crystal & case & functional & remark & barrier height from the separately adsorbed reactants [eV] \\
\hline
reaction Ni(CH2CHCH2)(Cp)* + H* → Ni(CH2CHCH2)* + CpH* on Al/Ni-terminated NiAl(110) precovered with 10.7 H per nm² & slab cell with a surface area of 0.94 nm² & optB88-vdW//rev-vdW-DF2 & the same calculation in rev-vdW-DF2 missed its lab check on clean surfaces' barriers; the layer rearranges into a higher form than its reference, and a lower one may exist; the path may rise further; only an estimate, as no saddle converged & 1.19 \\